*CH2CH2I + *O → *CH2ICH + *OH on W(110) was studied in RPBE//rev-vdW-DF2 (remark: not checked against measurements), where its ΔrE for separately adsorbed species equals 1.03 eV.
the reaction Ir(EtCp)(CO)2* → Ir(EtCp)(CO)* + CO* on Ir(111) precovered with 5.6 NH per nm² (cell cross-section 1.61 nm^2) was studied in harmonic transition-state theory on rev-vdW-DF2 (remark: this method missed its lab check on clean surfaces' barriers; the layer rearranges into a higher form than its reference, and a lower one may exist; an adsorbate's ring lies on the surface, and has nearly left its metal; the layer has a lower arrangement that the search missed; the barrier may be too high, as the path starts above the reactants' lowest state; the search may have missed a lower arrangement of the layer; may be too fast, as any rise to the separated fragments isn't counted), where its log10(k1/s⁻¹), forward step, T = 200 °C equals 2.4, its log10(k1/s⁻¹), forward step, T = 300 °C equals 4.4 and its log10(k1/s⁻¹), forward step, T = 400 °C equals 5.7.
polar Pca2₁ Hf0.5Zr0.5O2 containing Ga on 12.5% of cation sites together with compensating O-site vacancies on 3.12% of O sites (in-plane cell vectors of the polar phase's (001) plane scaled by 0% biaxial strain, own orientation of lowest energy, one special quasi-random Hf14Zr14Ga4O62 cell) was studied in r2SCAN+rVV10, where its effective coordination of O atoms equals 3.2 and its d_mean(O), bond length equals 2.101 Å.
Within HSE06-D3(BJ)//r2SCAN+rVV10, the reaction Ti(CF3COO)2* + CF3COOH(g) → Ti(CF3COO)3* + H* (on O) at a top Ti atom (originally bonded to 5 O) on bare anatase TiO2(101) (1.55 nm² cell) (remark: not checked against measurements; a state may be metastable) is found to have a reaction energy of the ligand's uptake of -0.96 eV.
Within LC-ωPBE-D3(BJ)/SMD//B3LYP-D4 with no outer waters, the aqueous conversion of [Ga(C2H3O2)3(H2O)3] (octahedral, singlet, ligand bound by 3 carboxyl O) to [Ga(C2H3O2)3(H2O)] (octahedral, singlet, ligand bound by 5 carboxyl O) (balanced by liquid water; ligand, in any protonation state: acetate) (remark: not checked against measurements) is found to have a change in standard Gibbs free energy at 25 °C of -4.6 kJ/mol.
Within TASK on r2SCAN+rVV10 geometries, (001)-oriented polar orthorhombic Hf0.5Zr0.5O2 (space group Pca2_1) between short-circuited titanium-terminated TiN(111) electrodes (8 cation planes thick, ordered alloy, rock-salt TiN strained to fit the film, abrupt single-domain model, polarization counted from cubic fluorite, with Al in place of the metal of the electrode's first plane at its top interface, at the top electrode) (remark: the same calculation in r2SCAN+rVV10 missed its lab check; electrons in the film probably pin an interface's barrier; includes any change in the interface's bonding) is found to have a ΔφBn on switching P from pointing toward the electrode to pointing away from it of 0.69 eV.
An ordered monolayer of the carboxylic acid C7H6O2 (R-COOH → RCOO* + ½ H2, R = phenyl) on bare Rh(111) surface (surface density 3.22 molecules per nm², 1 in each cell) was studied in optB88-vdW on rev-vdW-DF2 geometries (remark: this kind of calculation missed its lab check; such changes were mostly too negative; noisy by about 0.05 eV), where its work-function modification Δϕ due to the coating equals -1.54 eV.
As on Si's site next to C on O's site in α-quartz SiO2 (space group P3221) (net spin 1 μB at charge 0 and 0 μB at charge -1) was studied in HSE06 (remark: it has rearranged away from the named sites; such barriers missed their lab check, and real ones can be far lower), where its Eb,n (classical, CC diagram, q = 0 before capture) equals 0.37 eV and its non-radiative electron-capture barrier by Marcus theory, starting from charge state 0 equals 0.37 eV.